Y₂MnIr₄Si₃ [P4̄m2, #115], Sc_Y, substitution level 1/8 by PBEsol (remark: not the ground state) → substitution energy E_sub 0.55 eV
CuAg₃Hg₂Si₂Se₄Te₄ [C2, #5] by r²SCAN → ρ 6.252 g/cm3, mean nearest-neighbour (NN) spacing 2.495 Å, a-axis lattice constant 8.795 Å, lattice constant b 11.46 Å, lattice parameter c 8.810 Å, β angle of the conventional unit cell 91.23 °